r²SCAN+rVV10 gives the reaction Mo(CO)6 → MoC6O6(CH3)* (in which the surface's Si-C bond parts, with what it took from the surface in brackets) on amorphous SiO2 functionalized with 4.1 Si-CH3 groups per square nanometer (1.45 nm² supercell) (remark: one patch of a glass that a learned potential made; the slab may have a lower form) a QTAIM charge of the reacting Si atom at the transition state of 3.06 e and a QTAIM charge of the reacting O atom at the transition state of -1.24 e.